First-principles data

r²SCAN+rVV10 on rescaled r²SCAN geometries gives Cl trapped at a vacancy of N in TiAlN2 in I41/amd (remark: not checked against measurements; the small cell strains the interstitial, raising its energy) a log₁₀ cv for 50% Cl trapping at 100 °C (cv in vacancies per host atom) of -87.7, a log₁₀ cv for 50% Cl trapping at 400 °C (cv in vacancies per host atom) of -48.5 and a log₁₀ cv for 50% Cl trapping at 800 °C (cv in vacancies per host atom) of -30.3.
PBEsol on rescaled r²SCAN geometries gives Cl at a vacancy trap on the Ti sublattice of Ti2CN in I4_1/amd, no. 141 (remark: not checked against measurements; the lowest interstitial has a host atom off its site, which may take a high barrier to reach; in the undisturbed crystal it would dissolve less, bind to vacancies much more strongly and perhaps move faster; the small cell strains the interstitial, raising its energy) a log₁₀ cv for 50% Cl trapping at 100 °C (cv in vacancies per host atom) of -78.1, a log₁₀ cv for 50% Cl trapping at 400 °C (cv in vacancies per host atom) of -43.4 and a log₁₀ cv for 50% Cl trapping at 800 °C (cv in vacancies per host atom) of -27.2.